## trigonal Mg2SrF6 (No. 162), (10-11) surface, film thickness 13.6 Å
r2SCAN results
ionization potential: 8.49 eV

## VPO5, two-dimensional structure
PBEsol results
ionization potential: 7.70 eV

## NaMgCuF6 (P312), (11-20) surface, 5.1 Å film
PBEsol results
ionization potential: 8.15 eV

## monoclinic ordered Ge0.75Si0.25 (No. 11), (1 1 0) surface, 10.1 Å thick hydrogen-passivated film
HSE06 results
ionization potential: 4.88 eV

## orthorhombic ordered K0.6Na0.4I (No. 71), (0 1 0) surface, film thickness 10.3 Å
GAM results
ionization potential: 5.57 eV

## monoclinic HgC4N2H4Br2 (No. 12), (1 0 0) surface, film thickness 17.9 Å
LDA results
ionization potential: 5.95 eV

## tetragonal TlAuS2 (No. 127), (1 0 0) surface, film thickness 3.7 Å
vdW-DF3-opt2 results
ionization potential: 5.25 eV

## monoclinic Sc4BBrCl4 (No. 12), (0 1 0) surface, film thickness 3.6 Å
vdW-DF3-opt2 results
ionization potential: 3.34 eV

## monoclinic TeAsI (No. 11), two-dimensional structure, 1L nanosheet
HSE06+D3 results
ionization potential: 5.83 eV

## monoclinic NbTaO5 (No. 11), (0 1 0) surface, film thickness 9.6 Å
HSE06@PBE results
ionization potential: 7.36 eV

## orthorhombic ordered LaP0.2As0.8 (No. 71), (1 0 0) surface, film thickness 8.6 Å
HSE03+SOC results
remark: doubtful: this k-mesh is coarse for a metal
ionization potential: 3.47 eV

## monoclinic ordered Cd0.25Zn0.75S (No. 8), (0 1 0) surface, film thickness 5.8 Å
r2SCAN results
ionization potential: 6.38 eV

## orthorhombic Al2InNP2 (No. 44), (1 0 0) surface, film thickness 3.8 Å
vdW-DF2 results
ionization potential: 5.84 eV

## Cd2HgS2Te (Imm2), (100) surface, 12.9 Å film
TPSS results
ionization potential: 5.47 eV

## monoclinic TiSiO4 (No. 14), (0 0 1) surface, film thickness 9.5 Å
LDA+U results
ionization potential: 6.58 eV

## monoclinic ZnNaKSe2 (No. 15), (0 0 1) surface, film thickness 5.4 Å
r2SCAN results
ionization potential: 4.75 eV

## rhombohedral Ca2AsI (No. 166), (11-20) surface, film thickness 8.7 Å
r²SCAN+rVV10 results
ionization potential: 3.98 eV

## monoclinic ordered Sn0.5Ge0.5Se0.5Te0.5 (No. 6), two-dimensional structure, 1L nanosheet
rev-vdW-DF2 results
remark: doubtful
ionization potential: 4.07 eV

## wolframite-type NiMoO4 (P2/c), (001) surface, 4.9 Å film
HSE06 results
remark: not the ground state
ionization potential: 8.32 eV

## Zr2HfS6, two-dimensional structure
MS1 results
ionization potential: 6.74 eV

## Al2GeTe (I-42d), (110) surface, 14.8 Å film
PBEsol+D3 results
ionization potential: 4.82 eV

## orthorhombic ordered Cd0.2Hg0.4Zn0.4Se (No. 44), (1 0 0) surface, film thickness 8.3 Å
r²SCAN+rVV10 results
ionization potential: 5.59 eV

## K4AgCl5 (I4), (100) surface, 14.3 Å film
PBEsol results
ionization potential: 5.01 eV

## hexagonal BiAgCa (No. 186), (10-10) surface, film thickness 8.3 Å
HSEsol results
ionization potential: 4.39 eV